Within ωB97M-V//r2SCAN+rVV10, (cyclopentadienyl)trimethoxohafnium adsorbed on a full inhibitor layer of aniline (bound by aniline + OH* → C6H6N* + H2O; 4.2 per nm²), less one molecule per cell, on amorphous HfO$_2$ with 6.7 OH per 100 Å² of surface (1.19 nm² supercell) (remark: not checked against measurements; it binds more strongly between the inhibitors; one patch of a glass that a learned potential made) is found to have a molecular adsorption energy (negative if bound) of -1.13 eV.

Within optB88-vdW//r2SCAN+rVV10, Mo(CO)6 adsorbed on a full inhibitor layer of methanethiol (bound by MeSH → CH3S* + ½ H2; 6.2 per nm²) on clean (100) surface of TiN (1.78 nm² supercell) (remark: not checked against measurements) is found to have a molecular adsorption energy (negative if bound) of -0.51 eV.

Within optB88-vdW//r2SCAN+rVV10, H2 adsorbed on a full inhibitor layer of (dimethylamino)trimethylsilane (bound by SiMe3(NMe2) → SiC5H14N* + ½ H2; 2.0 per nm²) on bare tungsten(110) (1.48 nm² supercell) (remark: r2SCAN+rVV10 missed its lab check on layers' densities and losses) is found to have a molecular adsorption energy (negative if bound) of -0.07 eV.